With GGA-PBEsol, we obtain for AgPdCa2P2 (P-6m2) a calculated band gap Eg of 0.0 eV.

With HSE, we obtain for Hg3PbS4 (P-43m) a calculated band gap Eg of 1.2 eV.

Calculations on Pt4SeS3 (I-42m) with HSE yield a calculated band gap Eg of 1.6 eV.

Calculations on In4NP2As (R3m) (pressure: 6 GPa) with HSE yield a calculated band gap Eg of 0.0 eV.